A (201)-oriented surface of Sn2SrBr6 in #12 was studied in DD-RSH-CAM, as a correction to r²SCAN+rVV10, where its EA (DD-RSH-CAM) equals 3.41 eV and its IP (DD-RSH-CAM, most stable surface) equals 7.66 eV.